Computed values

compound & system & theory & remark & oxygen K-edge photoabsorption onset (defined by σ reaching 0.25 Mb) [eV] & E$_{centroid}$ (O K-edge XAS, 528–548 eV) [eV] & O K-edge NEXAFS peak position (1st of 3) [eV] & hν at the 2nd of 3 O K-edge absorption maxima [eV] & O K-edge absorption peak energy (3rd of 3 peaks) [eV] \\
\hline
low-density non-crystalline InGaZnO$_{4}$ (mass density 4.75 g/cm³) & O atom (neighbours Ga at 1.92 Å (which has 4 O), In at 2.19 Å (5 O), In at 2.23 Å (5 O), Zn at 2.23 Å (4 O); 3.85 Å from the defect) at an O vacancy (charge 0; the missing O was bonded to 2 Ga and 1 Zn; nearest metals Ga at 2.1 Å, Ga at 2.4 Å, Zn at 2.6 Å, In at 3.6 Å and In at 3.6 Å), spectrum broadened by 1 eV, photon energies calibrated using the experimental ZnO peak & r²SCAN with half a core hole & such values missed their lab check; a learned potential made the glass & 531.67 & 538.62 & 534.2 & 538.9 & 545.6 \\